{"formula": "MgCdZn4O6", "sg": "P3m1", "case": "In substituting for Zn (site 4 of 4), 1 in 12", "xc": "PET-MAD-S 1.6 (machine-learned potential)", "ΔE_sub [eV]": 0.36}
{"formula": "layered hexagonal AlN", "sg": "P63/mmc", "case": "(11-20) surface, 6.6 Å film", "xc": "PBE", "valence band maximum below the vacuum level [eV]": 5.00, "expt.": "AlN (P63mc): ionisation energy = 9.5 eV (air-exposed epitaxial film, unchanged after sputter and anneal, synchrotron ARUPS)"}